According to mBEEF, Al3Sb2As (Cmcm) (-1.2% uniaxial strain along [001]) has a DOS within ~0.4 eV of EF of 0.292 states/eV per atom.
At the rVV10 level, monoclinic AlGa₃Sn₄S₄ (Pm) shows a calculated electronic band gap of 0.00 eV.